Relaxed structures from a DFT study of Hf(NEtMe)4 adsorbed on hydroxylated β-Ga2O3(010), with 5.8 terminal OH and 5.8 bridging OH per nm²

They can include metastable forms and reference structures, such as a clean host or a free molecule. Learned potentials proposed many of the starting structures, and made any amorphous part.

A slab (C12Ga72H80HfN4O132), relaxed in r2SCAN+rVV10 with the first 96 atoms held:
301
Lattice="14.7104 0 0 -4.4115 14.0154 0 0 0 36" pbc="T T F"
H 5.008 3.412 5
H 8.441 8.084 5
H -2.836 12.756 5
H 7.893 0.431 5.139
H 9.498 3.09 5.079
H 11.326 5.103 5.139
H -1.779 7.761 5.079
H 0.048 9.774 5.139
H 1.654 12.433 5.079
H 12.635 1.206 5.336
H 1.358 5.877 5.336
H 4.791 10.549 5.336
O 10.323 3.502 5.364
O -0.954 8.173 5.364
O 2.478 12.845 5.364
O 8.291 1.228 5.535
O 11.724 5.899 5.535
O 0.447 10.571 5.535
O 13.489 1.048 5.75
O 2.212 5.719 5.75
O 5.645 10.391 5.75
O 5.102 3.71 5.909
O 8.535 8.382 5.909
O -2.743 13.053 5.909
H 9.914 0.889 6.333
H -1.364 5.561 6.333
H 2.069 10.233 6.333
H 1.033 0.65 6.401
H 2.525 4.18 6.381
H 4.466 5.321 6.401
H 5.958 8.852 6.381
H 7.899 9.993 6.401
H 9.391 13.524 6.381
H 6.854 3.917 6.567
H 10.287 8.589 6.567
H -0.99 13.261 6.567
Ga 7.335 1.66 7.008
Ga 10.814 2.934 6.998
Ga 10.768 6.331 7.008
Ga -0.463 7.606 6.998
Ga -0.509 11.003 7.008
Ga 2.97 12.278 6.998
O 10.57 1.066 7.053
O 0.916 1.293 7.136
O 2.615 3.455 7.065
O -0.707 5.738 7.053
O 4.349 5.965 7.136
O 6.048 8.127 7.065
O 2.726 10.41 7.053
O 7.782 10.637 7.136
O 9.481 12.798 7.065
O 5.57 1.182 7.155
Ga 13.85 2.091 7.242
O 7.525 3.516 7.152
O 12.559 3.455 7.205
O 9.003 5.854 7.155
Ga 2.572 6.763 7.242
O 1.282 8.126 7.205
O 10.958 8.188 7.152
O -2.274 10.526 7.155
Ga 6.005 11.435 7.242
O 4.715 12.798 7.205
O -0.319 12.86 7.152
Ga 4.351 2.613 7.259
Ga 7.784 7.285 7.259
Ga -3.493 11.957 7.259
Ga 8.394 4.597 8.533
Ga -2.884 9.269 8.533
Ga 0.549 13.941 8.533
Ga 9.758 0.061 8.556
Ga 1.77 0.637 8.643
O 8.154 1.129 8.585
O 3.483 1.302 8.596
O -0.02 3.383 8.602
O 9.978 3.512 8.553
Ga 1.696 4.046 8.585
Ga 13.19 4.732 8.556
Ga 5.202 5.309 8.643
O 11.587 5.801 8.585
O 6.916 5.973 8.596
O 3.413 8.055 8.602
O -1.3 8.184 8.553
Ga 5.129 8.718 8.585
Ga 1.913 9.404 8.556
Ga 8.636 9.98 8.643
O 0.309 10.472 8.585
O 10.349 10.645 8.596
O 6.846 12.727 8.602
O 2.133 12.855 8.553
Ga 8.562 13.39 8.585
O 13.198 1.173 8.746
O 1.921 5.845 8.746
O 5.354 10.517 8.746
O 4.974 3.508 8.767
O 8.407 8.18 8.767
O -2.871 12.852 8.767
O 10.55 1.049 10.04
O 7.614 3.645 10.048
O -0.729 5.719 10.04
O 11.044 8.316 10.046
O 2.71 10.389 10.034
O -0.235 12.991 10.042
O 5.62 1.152 10.13
Ga 7.352 1.836 10.067
Ga 10.792 2.865 10.075
O 12.536 3.527 10.14
O 9.052 5.824 10.134
Ga 10.784 6.507 10.068
Ga -0.485 7.535 10.072
O 1.259 8.197 10.134
O -2.226 10.495 10.13
Ga -0.496 11.184 10.059
Ga 2.953 12.204 10.068
O 4.695 12.872 10.136
O 0.94 1.198 10.188
Ga 14.001 2.177 10.213
Ga 4.151 2.494 10.22
O 2.504 3.477 10.157
O 4.372 5.867 10.188
Ga 2.724 6.849 10.212
Ga 7.581 7.167 10.22
O 5.936 8.149 10.159
O 7.808 10.542 10.186
Ga 6.158 11.521 10.209
Ga -3.695 11.837 10.22
O 9.372 12.823 10.157
Ga 9.811 0.147 11.566
O 8.163 1.142 11.568
O 10 3.548 11.595
Ga 8.352 4.548 11.564
Ga -1.468 4.816 11.564
O 11.592 5.809 11.569
O 3.432 8.137 11.646
O -1.281 8.218 11.589
Ga 11.785 9.217 11.56
Ga 1.966 9.486 11.556
O 0.317 10.477 11.55
O 6.872 12.813 11.648
O 2.161 12.893 11.582
Ga 0.513 13.889 11.557
Ga 1.712 0.532 11.734
O 3.447 1.217 11.66
O 13.276 1.277 11.749
O 4.877 3.393 11.746
O 0 3.467 11.653
Ga 1.747 4.129 11.716
Ga 5.142 5.204 11.734
O 1.995 5.945 11.746
O 6.877 5.889 11.664
O 8.303 8.066 11.746
Ga 5.178 8.804 11.72
Ga 8.579 9.876 11.731
O 5.435 10.621 11.741
O 10.313 10.56 11.657
O -2.967 12.737 11.744
Ga 8.617 13.475 11.717
O 10.595 1.169 13.025
O 7.549 3.512 13.003
O -0.686 5.841 13.02
O 10.981 8.181 12.999
O 2.754 10.513 13.003
O -0.292 12.851 12.981
Ga 7.324 1.707 13.086
Ga 10.814 2.971 13.14
Ga 10.755 6.377 13.087
Ga -0.467 7.645 13.135
O 1.25 8.309 13.149
Ga -0.523 11.046 13.063
Ga 2.98 12.317 13.125
O 5.613 1.035 13.163
Ga -0.672 2.285 13.234
O 12.531 3.64 13.163
O 9.042 5.707 13.174
Ga 2.755 6.959 13.23
O -2.237 10.375 13.161
Ga 6.205 11.634 13.221
O 4.694 12.992 13.151
O 0.936 1.215 13.259
Ga 4.126 2.404 13.262
O 2.537 3.493 13.271
O 4.359 5.884 13.254
Ga 7.543 7.093 13.267
O 5.953 8.176 13.283
O 7.811 10.569 13.251
Ga 10.994 11.757 13.265
O 9.409 12.847 13.272
Ga 9.93 0.262 14.531
Ga 8.178 4.393 14.515
Ga -1.344 4.939 14.528
Ga 11.609 9.062 14.514
Ga 2.091 9.623 14.51
Ga 0.344 13.713 14.509
O 3.538 1.133 14.642
O 8.163 1.065 14.612
O -0.058 3.573 14.592
O 11.596 5.729 14.612
O 6.957 5.82 14.64
O 3.36 8.238 14.582
O 8.431 8.164 14.644
O 0.306 10.39 14.587
O 10.394 10.49 14.639
O 6.813 12.916 14.59
O 13.212 1.287 14.744
O 4.995 3.49 14.653
O 9.915 3.553 14.681
O 1.93 5.953 14.748
O -1.367 8.223 14.678
O 5.373 10.639 14.697
O -2.829 12.823 14.655
O 2.087 12.901 14.659
Ga 1.77 0.662 14.822
Ga 1.691 4.081 14.813
Ga 5.192 5.348 14.82
Ga 5.092 8.789 14.827
Ga 8.622 10.019 14.823
Ga 8.558 13.43 14.815
H 5.662 3.076 15.232
H 9.117 7.756 15.206
H 0.189 11.134 15.246
H -2.124 12.422 15.205
H 8.039 1.719 15.34
H 11.466 6.38 15.342
H 2.197 12.145 15.328
H 10.001 2.823 15.361
H -1.279 7.482 15.35
H 13.863 1.471 15.462
H 2.587 6.139 15.461
H 5.933 10.875 15.465
O -0.395 12.565 15.807
O 7.44 3.299 15.876
O 10.854 7.951 15.857
O 2.615 10.716 15.912
O 10.279 1.295 16.038
O -0.978 5.992 16.022
O 0.811 1.106 16.289
O 4.242 5.794 16.293
O 7.703 10.44 16.316
H 11.146 1.151 16.428
H -0.09 5.875 16.373
O 5.611 8.205 16.448
O 9.069 12.879 16.449
O 2.183 3.53 16.454
H 1.204 1.908 16.678
H 3.019 3.933 16.723
H 4.651 6.594 16.672
H 6.433 8.632 16.724
H 8.099 11.243 16.7
H -0.092 12.677 16.741
H 9.893 13.307 16.716
H 7.586 3.574 16.784
H 10.939 8.258 16.763
H 2.278 10.456 16.796
H -0.639 10.155 16.974
H 0.789 8.507 17.054
H -2.374 10.437 17.076
H 5.743 0.403 17.16
H 2.502 8.135 17.209
H -1.682 8.829 17.468
H 2.936 12.462 17.521
C -1.533 9.915 17.567
H 3.32 0.369 17.772
C 1.604 8.407 17.783
H 8.046 0.013 17.908
H 1.201 6.321 18.234
H 3.945 9.725 18.179
C 2.862 13.315 18.201
C 1.491 13.959 18.154
N 1.835 9.702 18.436
N 0.407 13.033 18.464
C -0.842 13.778 18.655
C 1.258 7.282 18.752
H -1.677 13.096 18.829
H 5.87 0.783 18.865
C 3.195 9.777 18.978
N -1.385 10.32 18.953
H 0.296 7.472 19.235
H 11.272 10.577 19.23
Hf 0.475 11.072 19.193
H 3.092 12.977 19.217
H 3.639 0.45 19.509
H 2.021 7.181 19.526
H 3.345 10.717 19.515
H -2.829 8.988 19.677
H 3.401 8.964 19.686
C -2.59 10.064 19.713
C -2.483 10.514 21.156
N 0.829 11.265 21.169
H -2.281 11.586 21.216
H 1.362 9.256 21.278
H 0.108 13.224 21.352
H -1.675 9.992 21.67
H 11.294 10.314 21.684
C 1.285 10.121 21.948
H 3.398 10.605 21.939
C 0.56 12.443 21.968
H 1.467 12.866 22.417
H 0.521 9.861 22.699
C 2.622 10.325 22.653
H -0.14 12.215 22.787
H 2.93 9.403 23.15
H 2.56 11.104 23.413

A slab (Ga72H48O132), relaxed in r2SCAN+rVV10 with the first 96 atoms held:
252
Lattice="14.7104 0 0 -4.4115 14.0154 0 0 0 29" pbc="T T F"
H 5.008 3.412 5
H 8.441 8.084 5
H -2.836 12.756 5
H 7.893 0.431 5.139
H 9.498 3.09 5.079
H 11.326 5.103 5.139
H -1.779 7.761 5.079
H 0.048 9.774 5.139
H 1.654 12.433 5.079
H 12.635 1.206 5.336
H 1.358 5.877 5.336
H 4.791 10.549 5.336
O 10.323 3.502 5.364
O -0.954 8.173 5.364
O 2.478 12.845 5.364
O 8.291 1.228 5.535
O 11.724 5.899 5.535
O 0.447 10.571 5.535
O 13.489 1.048 5.75
O 2.212 5.719 5.75
O 5.645 10.391 5.75
O 5.102 3.71 5.909
O 8.535 8.382 5.909
O -2.743 13.053 5.909
H 9.914 0.889 6.333
H -1.364 5.561 6.333
H 2.069 10.233 6.333
H 1.033 0.65 6.401
H 2.525 4.18 6.381
H 4.466 5.321 6.401
H 5.958 8.852 6.381
H 7.899 9.993 6.401
H 9.391 13.524 6.381
H 6.854 3.917 6.567
H 10.287 8.589 6.567
H -0.99 13.261 6.567
Ga 7.335 1.66 7.008
Ga 10.814 2.934 6.998
Ga 10.768 6.331 7.008
Ga -0.463 7.606 6.998
Ga -0.509 11.003 7.008
Ga 2.97 12.278 6.998
O 10.57 1.066 7.053
O 0.916 1.293 7.136
O 2.615 3.455 7.065
O -0.707 5.738 7.053
O 4.349 5.965 7.136
O 6.048 8.127 7.065
O 2.726 10.41 7.053
O 7.782 10.637 7.136
O 9.481 12.798 7.065
O 5.57 1.182 7.155
Ga 13.85 2.091 7.242
O 7.525 3.516 7.152
O 12.559 3.455 7.205
O 9.003 5.854 7.155
Ga 2.572 6.763 7.242
O 1.282 8.126 7.205
O 10.958 8.188 7.152
O -2.274 10.526 7.155
Ga 6.005 11.435 7.242
O 4.715 12.798 7.205
O -0.319 12.86 7.152
Ga 4.351 2.613 7.259
Ga 7.784 7.285 7.259
Ga -3.493 11.957 7.259
Ga 8.394 4.597 8.533
Ga -2.884 9.269 8.533
Ga 0.549 13.941 8.533
Ga 9.758 0.061 8.556
Ga 1.77 0.637 8.643
O 8.154 1.129 8.585
O 3.483 1.302 8.596
O -0.02 3.383 8.602
O 9.978 3.512 8.553
Ga 1.696 4.046 8.585
Ga 13.19 4.732 8.556
Ga 5.202 5.309 8.643
O 11.587 5.801 8.585
O 6.916 5.973 8.596
O 3.413 8.055 8.602
O -1.3 8.184 8.553
Ga 5.129 8.718 8.585
Ga 1.913 9.404 8.556
Ga 8.636 9.98 8.643
O 0.309 10.472 8.585
O 10.349 10.645 8.596
O 6.846 12.727 8.602
O 2.133 12.855 8.553
Ga 8.562 13.39 8.585
O 13.198 1.173 8.746
O 1.921 5.845 8.746
O 5.354 10.517 8.746
O 4.974 3.508 8.767
O 8.407 8.18 8.767
O -2.871 12.852 8.767
O 10.551 1.045 10.038
O 7.613 3.643 10.046
O -0.733 5.717 10.041
O 2.7 10.39 10.043
O 5.619 1.147 10.135
Ga 7.35 1.833 10.069
Ga 10.795 2.86 10.069
O 12.534 3.531 10.138
O 9.057 5.82 10.128
Ga 10.793 6.503 10.08
Ga -0.485 7.532 10.07
O 1.257 8.2 10.139
O 5.945 8.15 10.149
O 11.052 8.313 10.052
O -2.219 10.49 10.134
Ga -0.483 11.171 10.083
Ga 2.944 12.206 10.072
O 9.377 12.819 10.149
O 4.688 12.873 10.136
O -0.226 12.982 10.052
O 0.936 1.197 10.185
Ga 14.001 2.185 10.209
Ga 4.153 2.491 10.22
O 2.505 3.476 10.156
O 4.374 5.87 10.187
Ga 2.721 6.85 10.213
Ga 7.589 7.162 10.211
O 7.804 10.544 10.183
Ga 6.153 11.526 10.206
Ga -3.684 11.834 10.215
Ga 9.805 0.148 11.564
O 8.158 1.14 11.573
O -0.002 3.464 11.645
O 10.002 3.539 11.586
Ga 8.363 4.542 11.558
Ga -1.476 4.821 11.572
O 11.587 5.819 11.594
O 6.882 5.887 11.649
O 3.432 8.134 11.642
O -1.268 8.209 11.594
Ga 11.797 9.207 11.573
Ga 1.96 9.488 11.572
O 0.313 10.486 11.598
O 10.316 10.56 11.648
O 6.866 12.811 11.643
O 2.159 12.888 11.595
Ga 0.506 13.879 11.576
Ga 1.71 0.535 11.726
O 3.445 1.214 11.655
O 13.267 1.283 11.74
O 4.877 3.388 11.747
Ga 1.742 4.133 11.712
Ga 5.145 5.197 11.727
O 1.998 5.948 11.748
O 8.329 8.066 11.739
Ga 5.169 8.81 11.692
Ga 8.581 9.88 11.718
O 5.427 10.625 11.738
O -2.956 12.736 11.746
Ga 8.607 13.483 11.692
O 10.606 1.165 13.016
O 7.55 3.517 13.001
O -0.668 5.823 13.018
O 10.973 8.205 13.02
O 2.776 10.495 13.016
O -0.306 12.867 13.019
Ga 7.317 1.712 13.091
Ga 10.816 2.971 13.132
Ga 10.76 6.402 13.127
Ga -0.434 7.623 13.127
Ga -0.519 11.062 13.132
Ga 2.988 12.299 13.128
O 5.605 1.041 13.183
O 0.917 1.197 13.248
Ga -0.677 2.294 13.224
O 12.528 3.645 13.165
O 9.049 5.706 13.155
O 4.37 5.878 13.25
Ga 2.772 6.957 13.235
Ga 7.558 7.072 13.22
O 5.962 8.159 13.229
O 1.277 8.31 13.169
O -2.232 10.379 13.17
O 7.79 10.543 13.243
Ga 6.199 11.637 13.217
Ga 10.984 11.733 13.227
O 9.385 12.82 13.23
O 4.704 12.983 13.158
Ga 4.109 2.392 13.261
O 2.529 3.486 13.261
Ga 9.942 0.273 14.527
Ga 8.194 4.403 14.509
Ga -1.339 4.948 14.544
Ga 11.651 9.071 14.546
Ga 2.105 9.622 14.543
O 3.491 1.11 14.623
O 8.179 1.074 14.606
O -0.061 3.558 14.582
O 6.959 5.825 14.62
O 11.611 5.773 14.646
O -1.308 8.236 14.641
O 3.4 8.239 14.605
O 0.348 10.441 14.646
O 10.367 10.47 14.614
O 2.113 12.907 14.643
O 6.82 12.911 14.604
Ga 0.353 13.725 14.553
O 13.201 1.279 14.744
O 4.981 3.472 14.659
O 9.926 3.567 14.669
O 1.958 5.941 14.735
O 8.39 8.097 14.726
O 5.377 10.631 14.738
O -2.9 12.76 14.728
Ga 1.739 0.624 14.807
Ga 1.685 4.075 14.805
Ga 5.201 5.325 14.809
Ga 5.142 8.76 14.773
Ga 8.62 9.968 14.793
Ga 8.57 13.424 14.775
H 5.652 3.06 15.234
H 8.05 1.726 15.335
H 10.016 2.835 15.349
H 13.869 1.471 15.445
H 11.53 6.457 15.365
H -1.211 7.562 15.367
H 7.77 7.851 15.444
H 6.029 10.839 15.445
H 0.252 11.119 15.369
H 2.207 12.217 15.358
H 2.587 6.139 15.467
H -3.501 12.501 15.456
O 7.441 3.314 15.86
O 10.311 1.331 16.01
O -0.932 5.964 16.026
O 11.241 8.049 16.027
O 2.514 10.658 16.017
O -0.047 12.694 16.029
O 0.793 1.08 16.286
O 4.274 5.798 16.285
O 5.964 8.165 16.284
O 7.707 10.464 16.283
O 9.351 12.812 16.297
H 11.2 1.24 16.361
O 2.155 3.49 16.439
H 10.385 8.219 16.426
H 3.387 10.523 16.393
H -0.901 12.853 16.436
H -0.107 5.751 16.471
H 1.199 1.883 16.664
H 3.004 3.842 16.729
H 4.691 6.568 16.7
H 6.39 8.902 16.746
H 8.143 11.235 16.682
H 7.614 3.553 16.774
H 9.803 13.539 16.753

A slab (Ga72H48O132), relaxed in r2SCAN+rVV10 with the first 96 atoms held:
252
Lattice="14.7104 0 0 -4.4115 14.0154 0 0 0 29" pbc="T T F"
H 5.008 3.412 5
H 8.441 8.084 5
H -2.836 12.756 5
H 7.893 0.431 5.139
H 9.498 3.09 5.079
H 11.326 5.103 5.139
H -1.779 7.761 5.079
H 0.048 9.774 5.139
H 1.654 12.433 5.079
H 12.635 1.206 5.336
H 1.358 5.877 5.336
H 4.791 10.549 5.336
O 10.323 3.502 5.364
O -0.954 8.173 5.364
O 2.478 12.845 5.364
O 8.291 1.228 5.535
O 11.724 5.899 5.535
O 0.447 10.571 5.535
O 13.489 1.048 5.75
O 2.212 5.719 5.75
O 5.645 10.391 5.75
O 5.102 3.71 5.909
O 8.535 8.382 5.909
O -2.743 13.053 5.909
H 9.914 0.889 6.333
H -1.364 5.561 6.333
H 2.069 10.233 6.333
H 1.033 0.65 6.401
H 2.525 4.18 6.381
H 4.466 5.321 6.401
H 5.958 8.852 6.381
H 7.899 9.993 6.401
H 9.391 13.524 6.381
H 6.854 3.917 6.567
H 10.287 8.589 6.567
H -0.99 13.261 6.567
Ga 7.335 1.66 7.008
Ga 10.814 2.934 6.998
Ga 10.768 6.331 7.008
Ga -0.463 7.606 6.998
Ga -0.509 11.003 7.008
Ga 2.97 12.278 6.998
O 10.57 1.066 7.053
O 0.916 1.293 7.136
O 2.615 3.455 7.065
O -0.707 5.738 7.053
O 4.349 5.965 7.136
O 6.048 8.127 7.065
O 2.726 10.41 7.053
O 7.782 10.637 7.136
O 9.481 12.798 7.065
O 5.57 1.182 7.155
Ga 13.85 2.091 7.242
O 7.525 3.516 7.152
O 12.559 3.455 7.205
O 9.003 5.854 7.155
Ga 2.572 6.763 7.242
O 1.282 8.126 7.205
O 10.958 8.188 7.152
O -2.274 10.526 7.155
Ga 6.005 11.435 7.242
O 4.715 12.798 7.205
O -0.319 12.86 7.152
Ga 4.351 2.613 7.259
Ga 7.784 7.285 7.259
Ga -3.493 11.957 7.259
Ga 8.394 4.597 8.533
Ga -2.884 9.269 8.533
Ga 0.549 13.941 8.533
Ga 9.758 0.061 8.556
Ga 1.77 0.637 8.643
O 8.154 1.129 8.585
O 3.483 1.302 8.596
O -0.02 3.383 8.602
O 9.978 3.512 8.553
Ga 1.696 4.046 8.585
Ga 13.19 4.732 8.556
Ga 5.202 5.309 8.643
O 11.587 5.801 8.585
O 6.916 5.973 8.596
O 3.413 8.055 8.602
O -1.3 8.184 8.553
Ga 5.129 8.718 8.585
Ga 1.913 9.404 8.556
Ga 8.636 9.98 8.643
O 0.309 10.472 8.585
O 10.349 10.645 8.596
O 6.846 12.727 8.602
O 2.133 12.855 8.553
Ga 8.562 13.39 8.585
O 13.198 1.173 8.746
O 1.921 5.845 8.746
O 5.354 10.517 8.746
O 4.974 3.508 8.767
O 8.407 8.18 8.767
O -2.871 12.852 8.767
O 10.544 1.048 10.042
O -0.727 5.718 10.039
O 11.046 8.314 10.046
O 2.706 10.389 10.038
O -0.232 12.989 10.046
O 5.625 1.149 10.129
Ga 7.361 1.831 10.08
Ga 10.79 2.863 10.073
O 2.512 3.478 10.149
O 12.535 3.527 10.138
O 7.619 3.641 10.052
O 9.054 5.819 10.136
Ga 10.784 6.505 10.07
Ga -0.485 7.534 10.072
O 1.257 8.202 10.136
O -2.225 10.493 10.13
Ga -0.495 11.18 10.066
Ga 2.952 12.203 10.069
O 4.691 12.872 10.138
O 0.941 1.2 10.186
Ga 13.998 2.177 10.211
Ga 4.157 2.492 10.212
O 4.369 5.87 10.184
Ga 2.722 6.855 10.207
Ga 7.587 7.164 10.22
O 5.937 8.147 10.156
O 7.806 10.539 10.187
Ga 6.157 11.523 10.213
Ga -3.695 11.836 10.218
O 9.371 12.822 10.156
Ga 9.804 0.145 11.572
O 8.157 1.143 11.592
O 0.001 3.466 11.644
O 10.006 3.545 11.597
Ga 8.354 4.537 11.576
Ga -1.469 4.816 11.564
O 11.594 5.809 11.572
O 3.432 8.139 11.647
O -1.279 8.218 11.589
Ga 11.786 9.216 11.561
Ga 1.961 9.492 11.563
O 0.313 10.484 11.568
O 6.865 12.807 11.645
O 2.159 12.883 11.587
Ga 0.521 13.887 11.557
Ga 1.715 0.53 11.725
O 3.452 1.217 11.65
O 13.277 1.276 11.745
O 4.894 3.396 11.74
Ga 1.739 4.139 11.693
Ga 5.146 5.211 11.725
O 6.88 5.888 11.656
O 1.991 5.954 11.739
O 8.309 8.062 11.746
Ga 5.179 8.805 11.712
Ga 8.576 9.872 11.732
O 5.427 10.621 11.747
O 10.312 10.558 11.658
O -2.963 12.735 11.741
Ga 8.607 13.475 11.713
O 10.607 1.153 13.018
O 7.54 3.526 13.018
O -0.673 5.838 13.016
O 10.982 8.182 13
O 2.749 10.51 13.018
O -0.291 12.863 13.001
Ga 7.332 1.722 13.125
Ga 10.837 2.953 13.13
Ga 10.754 6.377 13.091
Ga -0.467 7.644 13.135
Ga -0.522 11.059 13.085
Ga 2.976 12.313 13.133
O 5.619 1.033 13.155
O 0.939 1.213 13.248
Ga -0.663 2.285 13.229
Ga 4.13 2.405 13.222
O 2.529 3.488 13.231
O 12.552 3.636 13.161
O 9.041 5.71 13.182
O 4.352 5.876 13.247
Ga 2.755 6.966 13.22
O 1.249 8.313 13.158
O -2.233 10.381 13.167
Ga 6.193 11.629 13.235
O 4.687 12.985 13.166
Ga 7.548 7.069 13.262
O 5.962 8.159 13.263
O 7.798 10.555 13.253
Ga 10.986 11.752 13.256
O 9.404 12.841 13.262
Ga 9.94 0.274 14.544
Ga -1.333 4.941 14.528
Ga 11.611 9.06 14.515
Ga 2.088 9.612 14.528
Ga 0.354 13.748 14.508
O 8.177 1.093 14.647
O 3.533 1.158 14.622
O -0.037 3.574 14.605
O 9.958 3.557 14.648
Ga 8.202 4.382 14.552
O 11.613 5.738 14.606
O 6.932 5.787 14.624
O 3.37 8.238 14.583
O 0.319 10.412 14.607
O 10.39 10.488 14.633
O -2.842 12.829 14.647
O 6.812 12.908 14.582
O 13.233 1.281 14.732
O 4.96 3.43 14.725
O 1.926 5.96 14.745
O 8.42 8.15 14.651
O -1.361 8.232 14.674
O 5.37 10.617 14.741
O 2.083 12.905 14.671
Ga 1.774 0.665 14.808
Ga 1.71 4.088 14.776
Ga 5.179 5.309 14.805
Ga 5.12 8.749 14.807
Ga 8.625 10.008 14.82
Ga 8.554 13.428 14.806
H 9.086 7.735 15.23
H -2.176 12.418 15.228
H 11.478 6.386 15.338
H 0.202 11.072 15.332
H 8.09 1.778 15.365
H 10.058 2.874 15.367
H 4.347 3.175 15.445
H 2.596 6.154 15.444
H -1.27 7.495 15.351
H 2.177 12.178 15.355
H 13.863 1.478 15.463
H 6.023 10.797 15.46
O 10.867 7.963 15.864
O -0.398 12.661 15.864
O 10.346 1.296 16.025
O 7.793 3.351 16.029
O -0.968 6.003 16.011
O 2.448 10.658 16.018
O 0.843 1.133 16.283
O 2.514 3.489 16.291
O 4.233 5.769 16.283
O 7.661 10.443 16.282
H 6.928 3.51 16.414
H -0.077 5.913 16.362
O 5.594 8.165 16.439
H 3.306 10.509 16.427
O 9.048 12.864 16.44
H 11.175 1.089 16.464
H 1.259 1.903 16.7
H 2.964 4.226 16.735
H 4.644 6.569 16.663
H 6.427 8.553 16.733
H 8.052 11.242 16.679
H 9.879 13.262 16.725
H 11.018 8.214 16.778
H -0.212 12.9 16.776
